First-principles data

RPBE//rev-vdW-DF2 run on decomposition of adsorbed Al(C2H5)F2 to adsorbed AlF2 and adsorbed C2H5 on Al/Ru-terminated RuAl(110) finished: activation energy from the adsorbed reactant = 0.00 eV, transition-state energy referenced to the vapour-phase reactant = -0.69 eV
ωB97M-V//ωB97X-D3(BJ) run on intermediate of the gas-phase protolysis Pt(CH3)3Cp + HBr → Pt(CH3)2CpBr + CH4, 2S + 1 = 1, sole reacting bonds: old Pt-C, new H-C (remark: not checked against measurements) finished: 298 K enthalpy referenced to the isolated reactants = 96.9 kJ mol⁻¹
r2SCAN run on Ru1 Ti1 (Pm-3m), zinc diffusing by the vacancy mechanism, substitutional on the Ru site, paired with V_Ru (remark: not checked against measurements; an upper bound; activation energies built on it missed their lab check) finished: activation energy for migration in three dimensions = 4.21 eV, energy of the highest solute–vacancy exchange transition state above the lowest-energy solute–vacancy pair = 3.54 eV
optB88-vdW on rev-vdW-DF2 geometries run on unpassivated (10-10) face of wurtzite ZnO, ordered monolayer of the amine C18H39N (R-NH2 → RNH2*, R = octadecyl), areal density 4.47 nm⁻², 3-molecule supercell (remark: not checked against measurements) finished: energy change per molecule on reaction of the gas with the uncoated surface (negative if energy is released) = -3.43 eV
r2SCAN with a full core hole run on non-crystalline In2O3, O atom (neighbours In at 2.11 Å (which has 6 O), In at 2.14 Å (5 O), In at 2.15 Å (6 O), In at 2.25 Å (6 O)), melt-quench model no. 6, without defects, 1 eV smearing, energy calibration from the experimental ZnO peak position (remark: such values missed their lab check; a learned potential made the glass) finished: O K-edge onset energy (σ = 0.25 Mb) = 532.08 eV, centroid energy of the O K-edge absorption spectrum between 528 and 548 eV = 538.20 eV, energy position of peak 1 of 2 in the O K-edge X-ray absorption near-edge structure = 534.1 eV, O K-edge NEXAFS peak energy (2nd peak out of 2) = 538.3 eV
r2SCAN on r2SCAN+rVV10 geometries run on glassy TiO2, one N2 molecule, min.-energy site, 1 cell, d(center–nearest atom) = 2.24 Å in pristine glass, min. contact d(N···Ti) = 2.36 Å (remark: not checked against measurements; a learned potential made the glass; bonds of the glass change) finished: E(host + dissolved gas) − E(host) − E(free gas) = 1.61 eV
r2SCAN run on amorphous oxide with a metal composition of In:Ga:Zn = 2:2:1, Ga atom (bonded to 4 O; 2.77 Å from the defect) at interstitial H (charge -1; as a hydroxyl; nearest metals In at 2.6 Å, Ga at 2.7 Å, In at 2.8 Å, Ga at 2.8 Å and In at 2.8 Å) (remark: such values missed their lab check; a learned potential made the glass; metals trap two of the electrons, and in HSE06 such forms are almost never as stable as charge +1; includes a lasting rearrangement of the glass) finished: ⁷¹Ga quadrupolar coupling constant C_Q = 13.7 MHz, electric-field-gradient (EFG) asymmetry η = 0.20
r2SCAN ΔSCF on r2SCAN+rVV10 geometries run on OH-terminated α-cristobalite SiO2(101) bearing 4.9 single Si–OH groups per square nanometer, C atom (bonded to 3 H and Ga; one of 2 alike) of intact adsorbed GaMe2(OiPr), at a coverage of 0.61/nm² (remark: not checked against measurements) finished: core-level C 1s binding-energy shift (relative to C bonded to 3 H and Ga in gaseous GaMe2(OiPr), a mean over 2 such atoms) = -0.63 eV, initial-state part of the C 1s shift (relative to C bonded to 3 H and Ga in gaseous GaMe2(OiPr), a mean over 2 such atoms) = 0.11 eV, final-state (screening) part of the C 1s shift (relative to C bonded to 3 H and Ga in gaseous GaMe2(OiPr), a mean over 2 such atoms) = -0.74 eV
r2SCAN run on ordered In0.25Al0.75P (P-43m), Pt_{Al}, atomically ordered alloy (remark: the spin is unsure) finished: on-site magnetic moment of Pt in the -2 charge state, integrated over the PAW sphere = 0.34 Bohr magnetons
PBEsol on HSE06 geometries run on 4H-SiC, Mg_{Si}-Sc_{Si} pair, 4H polytype, charge -1, spin 1, on the hexagonal site of Si and the quasi-cubic site of Si, about C1 symmetry, nucleus: Sc with 4 C at 2.10 to 2.18 Å, part of the defect, 2.1 Å from the atom with the most spin (remark: not checked against measurements; the ground state is unsure) finished: ⁴⁵Sc quadrupolar coupling constant C_Q = 9.00 MHz
RPBE//r2SCAN+rVV10 run on hydroxylated β-Ga2O3 substrate, (010) face, OH site density 5.8 nm^-2 (terminal) and 5.8 nm^-2 (bridging), reaction O-Sn(OMe)3* + H2O → O-Sn(OH)(OMe)2* + MeOH (co-reactant's ligand exchange; following O-H* + Sn(OMe)4 → O-Sn(OMe)3* + MeOH; the grafted Sn is bonded to two O and one OH of the surface), in-plane supercell area 1.37 nm² (remark: not checked against measurements) finished: ΔE_ads before reaction (negative if bound) = -0.25 eV, overall reaction energy, from separated reactants to separated products = -0.23 eV, reaction energy excluding product desorption (separated reactants to adsorbed products) = -0.27 eV, ΔE_des of the gaseous product = 0.04 eV
PBE0-D3(BJ)/SMD//B3LYP-D4 run on H2O2 oxidation of the Ge–Ge linkage of Ge(OH)F2-GeH3 (a molecular model of germanium) in water, reactants plus 3 explicit H2O, etchant conc. 1 M, multistep oxidative route (remark: this method missed its lab check; in ωB97M-V/SMD it lies below a neighboring minimum, so is no barrier from that side) finished: relative Gibbs energy of TS2 (hydrogen transfer, 25 °C, separated reactants as zero) = 34.3 kJ mol⁻¹